Crystal & Symmetry & Theory & Remark & Magnetization M [μB/atom] \\
\hline
LiPdH & I4122 & r²SCAN & - & 0.00 \\
monoclinic ordered GaI$_{0.5}$Br$_{0.5}$ & Cm, No. 8 & r2SCAN+D4 & - & 0.00 \\
AcCuOS & Cmme & r2SCAN+D4 & - & 0.00 \\
B2 RhGa & Pm-3m, No. 221 & r²SCAN & - & 0.00 \\
rhombohedral Li$_{2}$Ti$_{2}$ON$_{2}$ & R3m, No. 160 & r²SCAN & - & 0.00 \\
cubic BaSb$_{3}$Te$_{4}$ & Pm-3m, No. 221 & PBEsol & - & 0.00 \\
hexagonal Li$_{2}$PtNbO$_{2}$ & P-6m2, No. 187 & r²SCAN & - & 0.00 \\
orthorhombic Ba$_{3}$Si$_{4}$ & Immm, No. 71 & r2SCAN+rVV10 & - & 0.00 \\
monoclinic Pb$_{2}$SnGeS$_{4}$ & Cm, No. 8 & r²SCAN & - & 0.00 \\
tetragonal Hg$_{2}$SnF$_{6}$ & I4/mmm, No. 139 & r²SCAN & - & 0.00 \\
Ag2SeI6 & C2/m & r2SCAN+rVV10 & - & 0.00 \\
KTe2O6 & C2/m & r²SCAN & - & 0.00 \\
half-Heusler HfCoSb & - & r²SCAN & - & 0.00 \\
hexagonal BaH$_{2}$ & - & r2SCAN+rVV10 & - & 0.00 \\
hexagonal ThCo$_{2}$H$_{6}$ & P6/mmm, No. 191 & PBEsol & the magnetic order is undecided & 0.11 \\
CoCu & P4/mmm & r²SCAN & - & 0.94 \\
RbNa2Nb3O9 & Cm & r2SCAN+rVV10 & - & 0.00 \\
hexagonal BaHgSn & P6$_{3}$mc, No. 186 & r2SCAN+rVV10 & - & 0.00 \\
rhombohedral NbSeBr & R3m, No. 160 & HSE06+D3 & - & 0.00 \\
rhombohedral NiCuAl$_{2}$Si$_{2}$ & R-3m, No. 166 & r²SCAN & - & 0.00 \\
SiSe2 & I-42d & r2SCAN+rVV10 & - & 0.00 \\
tetragonal BaLa$_{2}$BeO$_{5}$ & I4/mcm, No. 140 & r²SCAN & - & 0.00 \\
rhombohedral Bi$_{2}$HgI$_{2}$ & R-3m, No. 166 & vdW-DF3-opt2 & - & 0.00 \\
rhombohedral ZnThN$_{2}$ & R-3m, No. 166 & r2SCAN+rVV10 & - & 0.00 \\
tetragonal BaHoNi$_{2}$O$_{6}$ & P4/mmm, No. 123 & r²SCAN & 4f moments left out & 0.10 \\
rhombohedral Ca$_{3}$PN & R-3, No. 148 & optB88-vdW & - & 0.00 \\
Cs2CaSiO4 & I-4 & r²SCAN & - & 0.00 \\
tetragonal Cs$_{3}$AuI$_{2}$ & I4/mmm, No. 139 & r2SCAN+rVV10 & - & 0.00 \\
BaTeO3 & R3m & HSE06 & - & 0.00 \\
rhombohedral Li$_{2}$Ti$_{2}$CO$_{2}$ & R-3m, No. 166 & r²SCAN & - & 0.00 \\
orthorhombic Zn(SeCN)$_{2}$ & P2$_{1}$2$_{1}$2$_{1}$, No. 19 & r²SCAN & - & 0.00 \\
MgPt7 & Fm-3m & r²SCAN & - & 0.00 \\